GaN(10-10), with one NH2 on each top Ga and one H on each top N, band of the bend of NH bonded to three Ga (2 modes per cell) at the reacting site after the step N-H* + SiMe3(NMe2) → N-SiMe3* + HNMe2, 1.0 nm² cell by GGA-PBEsol (remark: another conformer than in r2SCAN+rVV10; the product may have lower forms) => intensity-weighted band centre (harmonic) 961 cm⁻¹
α-cristobalite SiO2(101) surface with 4.9 single silanol groups per nm², band of the bend of OH bonded to Ta (mixed with the motion of the slab's own bonds; the 2nd highest in wavenumber of 3 such; 3 modes per cell) at the reacting site before the step Ta-O-H* + HfCl4 → Ta-O-HfCl3* + HCl (earlier: TaCl5 binds at O-H and loses Cl as HCl, then H2O replaces the grafted group's Cl with OH, releasing HCl (four times)), A_cell = 1.6 nm² by rev-vdW-DF2 (remark: such values missed their lab check in r2SCAN+rVV10; less sure, as it couples to atoms that were held) => intensity-weighted band centre (harmonic) 714 cm⁻¹
rhombohedral perovskite lanthanum aluminate, nitrogen–magnesium complex (N_O–Mg_Al), charge +4, C1 symmetry, local vibrational mode: the highest of 4 found about its light atoms, mainly a stretch of O-N by PBEsol at r2SCAN's lattice (remark: its lab check passed, but had no case like this) => mode frequency (harmonic) 1154 cm⁻¹
alpha-quartz germanium dioxide (P3121), hydrogen–fluorine complex (H_i–F_O), charge 0, C1 symmetry, local vibrational mode: the 3rd highest of 3, a bend or wag of H across its bond to Ge, in a phonon gap by PBEsol at r2SCAN's lattice (remark: its lab check passed, but had no case like this; may lie within the host's longitudinal optical band) => mode frequency (harmonic) 602 cm⁻¹
clean Mo(110) surface, band of the C-H stretch of CH3 bonded to Al and Mo (the lower in wavenumber of 2 such; one mode per cell) at the reacting site after the step AlMe3 → AlMe2* + Me*, A_cell = 1.1 nm² by rev-vdW-DF2 (remark: such values missed their lab check in r2SCAN+rVV10; the product may have lower forms) => harmonic normal-mode frequency 2635 cm⁻¹
OH-functionalized 4H-SiC(0001) with one group per top-layer Si atom, band of the rock of CH3 bonded to Si (mixed with the Si-O stretch of OH bonded to Si; the highest in wavenumber of 3 such; 3 modes per cell) at the reacting site after the step O-H* + SiMe3(NMe2) → O-SiMe3* + HNMe2, A_cell = 1.0 nm² by r2SCAN+rVV10 (remark: an idealized termination; the product may have lower forms) => intensity-weighted band centre (harmonic) 851 cm⁻¹
Si(110) slab with H atoms on the remaining surface sites, band of the Si-H stretch of SiH bonded to three Si (4 modes per cell) beside the reacting site before the step SnCl4(g) → SnCl3* + Cl* (at two bonded surface atoms (bare Si and bare Si)), A_cell = 1.3 nm² by GGA-PBEsol => intensity-weighted band centre (harmonic) 2077 cm⁻¹
(0001) surface of β-Si3N4 bearing 6.0 NH2 and 6.0 NH per square nanometer, band of the torsion of NH2 bonded to Hf (mixed with the wag of NH2 bonded to Hf; one mode per cell) at the reacting site before the step N-HfCl(NH2)2* + NH3 → N-Hf(NH2)3* + HCl (earlier: HfCl4 binds at N-H and loses Cl as HCl, then NH3 replaces the grafted group's Cl with NH2, releasing HCl (twice)), A_cell = 1.5 nm² by GGA-PBEsol (remark: such values missed their lab check in r2SCAN+rVV10; less sure, as it couples to atoms that were held) => harmonic normal-mode frequency 467 cm⁻¹
zinc blende cadmium telluride (F-43m), phosphorus–chlorine complex (P_Te–Cl_Te), charge 0, Cs symmetry, local vibrational mode: the highest of 4, mainly a stretch of Cd-P by PBEsol at r2SCAN's lattice => ω_harm (64-site cell, 1 k-point) 319 cm⁻¹
B4 zinc oxide, silicon–silver complex (Si_Zn–Ag_Zn), charge +2, C1 symmetry, local vibrational mode: the 3rd highest of 4 by r2SCAN meta-GGA (remark: its lab check passed, but had no case like this) => mode frequency (harmonic) 813 cm⁻¹, harmonic frequency with the defect's ²⁸Si replaced by ³⁰Si 801 cm⁻¹
A-type lanthanum oxide, zirconium–aluminum complex (Zr_La–Al_La), charge -1, C1 symmetry, local vibrational mode: the 2nd highest of 4 found about its light atoms by RPBE at r2SCAN's lattice (remark: its lab check passed, but had no case like this) => mode frequency (harmonic) 665 cm⁻¹
rutile SnO2 (P42/mnm), N on O's site next to a vacancy of O, charge +1, Cs but nearly C2v symmetry, local vibrational mode: the only one by RPBE at r2SCAN's lattice (remark: its lab check passed, but had no case like this) => mode frequency (harmonic) 818 cm⁻¹
(10-10) surface of AlN with one NH2 group bonded to each outermost aluminum and one hydrogen atom to each outermost nitrogen, band of the antisymmetric N-H stretch of NH2 bonded to Hf (2 modes per cell) at the reacting site after the step N-H* + N-Hf(NH2)3* → (N)2Hf(NH2)2* + NH3 (earlier: HfCl4 binds at N-H and loses Cl as HCl, then NH3 replaces the grafted group's Cl with NH2, releasing HCl (three times)), A_cell = 0.9 nm² by r2SCAN+rVV10 (remark: the product may have lower forms) => intensity-weighted band centre (harmonic) 3562 cm⁻¹, 0→1 transition wavenumber (Morse oscillator estimate) 3403 cm⁻¹, harmonic frequency of the deuterated isotopologue (D replacing H) 2623 cm⁻¹
zinc blende Si0.5Ge0.5 (F-43m), vacancy–boron complex (Vac_Si–B_Ge), an ordered alloy, charge 0, C3v symmetry, local vibrational mode: the 2nd highest of 3, in a phonon gap by r2SCAN meta-GGA (remark: its lab check passed, but had no case like this; a nearby empty level may soften the modes too much; may depend on the cell's size and k-points) => mode frequency (harmonic) 283 cm⁻¹, harmonic vibrational frequency with the defect's ¹¹B replaced by ¹⁰B 288 cm⁻¹
monoclinic ZrO2 (P21/c), C on O's site next to Sr on Zr's site, charge +2, at a 3-fold site of O, C1 symmetry, local vibrational mode: the 3rd highest of 3 by RPBE at r2SCAN's lattice (remark: its lab check passed, but had no case like this; the structure may be metastable in r2SCAN) => mode frequency (harmonic) 833 cm⁻¹
clean Ir(111) surface, band of the bend of CH bonded to two C and Ru (mixed with the C-C stretch of CH bonded to two C and Ru; twist of CH2 bonded to two C; the 2nd highest in wavenumber of 5 such; 4 modes per cell) at the reacting site after the step Ru(EtCp)2 → C14H17Ru* + H* (Ru(EtCp)2 dissociates at a C-H bond of an ethyl's CH3), A_cell = 1.0 nm² by r2SCAN+rVV10 (remark: such values missed their lab check in r2SCAN+rVV10; the product may have lower forms) => intensity-weighted band centre (harmonic) 1249 cm⁻¹, harmonic frequency of the deuterated isotopologue (D replacing H) 1019 cm⁻¹
bare Rh(111), band of the Mo-Cl stretch of Cl bonded to Mo (one mode per cell) at the reacting site before the step MoO2Cl* → MoO2* + Cl* (earlier: MoO2Cl2 dissociates at its bond to Cl), 1.0 nm² cell by rev-vdW-DF2 (remark: such values missed their lab check in r2SCAN+rVV10) => harmonic normal-mode frequency 403 cm⁻¹
bare Cu(110), band of the antisymmetric Cu-N stretch of N bonded to two C and two Cu (mixed with the skeletal bend at N bonded to two C and two Cu; one mode per cell) at the reacting site after the step SiMe3(NMe2) → SiMe3* + NMe2*, 1.1 nm² cell by r2SCAN+rVV10 (remark: such values missed their lab check in r2SCAN+rVV10; the product may have lower forms) => harmonic normal-mode frequency 384 cm⁻¹, harmonic frequency of the deuterated isotopologue (D replacing H) 353 cm⁻¹
clean W(110) surface, band of the skeletal bend at C bonded to two C, N and two W (mixed with the symmetric W-C stretch of C bonded to two C, N and two W; the 3rd highest in wavenumber of 3 such; one mode per cell) at the reacting site after the step aniline → NHPh* + H* (aniline dissociates at a bond to H), A_cell = 1.1 nm² by GGA-PBEsol (remark: such values missed their lab check in r2SCAN+rVV10; the product may have lower forms) => harmonic normal-mode frequency 354 cm⁻¹
clean Ru(0001) surface, band of the C-C stretch of CH bonded to two C and Ru (mixed with the skeletal bend at Ru bonded to two C and 9 Ru; the 4th highest in wavenumber of 5 such; one mode per cell) at the reacting site after the step RuCp2 → Ru(C5H5)* + C5H5*, A_cell = 1.0 nm² by r2SCAN+rVV10 (remark: such values missed their lab check in r2SCAN+rVV10; the product may have lower forms) => harmonic normal-mode frequency 996 cm⁻¹, harmonic frequency of the deuterated isotopologue (D replacing H) 955 cm⁻¹
cubic Sc2O3 (Ia-3), vacancy of O next to interstitial H, charge -1, C1 symmetry, local vibrational mode: the 3rd highest of 3 by PBEsol at r2SCAN's lattice => ω_harm (80-site cell, 1 k-point) 738 cm⁻¹
surface-hydroxylated α-Al2O3(0001) with bridge-bonded OH at an areal density of 15.3 nm⁻², band of the C-H stretch of CH bonded to two C and Ru (5 modes per cell) at the reacting site after the step O-H* + RuCp2 → O-Ru(C5H5)* + CpH, A_cell = 1.4 nm² by rev-vdW-DF2 (remark: such values missed their lab check in r2SCAN+rVV10; the product may have lower forms) => intensity-weighted band centre (harmonic) 3102 cm⁻¹
diamond-cubic Ge (Fd-3m), C on Ge's site next to interstitial O, at the measured lattice, charge 0, Cs symmetry, local vibrational mode: the 2nd highest of 5 by GGA-PBEsol => ω_harm (64-site cell, 1 k-point) 602 cm⁻¹
beta-Ga2O3 (C2/m), Ca on Ga's site next to Si on Ga's site, charge 0, at a 6-fold site of Ga and a 4-fold site of Ga, C1 symmetry, local vibrational mode: the 4th highest of 4, mostly of atoms other than the defect's Si by r2SCAN meta-GGA (remark: its lab check passed, but had no case like this; may lie within the host's longitudinal optical band) => mode frequency (harmonic) 837 cm⁻¹, harmonic frequency with the defect's ²⁸Si replaced by ³⁰Si 835 cm⁻¹